ωB97M-V//ωB97X-D3(BJ) run on dissociative ionization channel e⁻ + Al(CF3)3 → Al(CF3)2⁺ + CF3 + 2e⁻ (gas phase, rearranged cation) (remark: not checked against measurements) finished: thermochemical threshold energy at 0 K = 8.28 eV